monoclinic ordered Hf0.75Ti0.25S0.5Se1.5 [C2] by PET-OMAD-S+D3(BJ) (machine-learned potential) → bulk modulus B 45 GPa
hexagonal LiTaO2 [P63/mmc] by DFT-PBEsol → bulk modulus B 173 GPa
MgZr3 [Fmmm] by DFT-r2SCAN → bulk modulus B 82 GPa
triclinic GaAlBP3 [P1] by DFT-r2SCAN → bulk modulus B 107 GPa
tetragonal HfIrSb [P-42m] by DFT-PBEsol → bulk modulus B 155 GPa
tetragonal LiCu2AgZrSe4 [P-42m] by SevenNet-0 (machine-learned potential) → bulk modulus B 39 GPa
In4AlP3Sb2 [Imm2] by MACE-MPA-0 (machine-learned potential) → bulk modulus B 57 GPa
monoclinic Mg15Rh3Cu2Hg [C2/m] by DFT-r2SCAN → bulk modulus B 60 GPa
rhombohedral Ru2Ir2CuAl3 [R-3m] by PET-OMAD-S (machine-learned potential) → bulk modulus B 220 GPa
monoclinic SbGaTe3 [P21/m] by rVV10 → bulk modulus B 23 GPa
cubic Ni3PtSi8 [Pm-3m] by MACE-MPA-0 (machine-learned potential) → bulk modulus B 145 GPa
orthorhombic InAu3Sn [Pmmn] by PET-MAD-S 1.6 (machine-learned potential) → bulk modulus B 78 GPa
cubic ThIrBi [F-43m] by PET-MAD-S 1.6+D3(BJ) (machine-learned potential) → bulk modulus B 116 GPa
Fe9Al2Ga [P-3m1] by DFT-r2SCAN → bulk modulus B 169 GPa
orthorhombic MoPd2Ge3 [Pmc21] by DFT-PBEsol → bulk modulus B 170 GPa
cubic CaYAuSn [F-43m] by HSE03 → bulk modulus B 60 GPa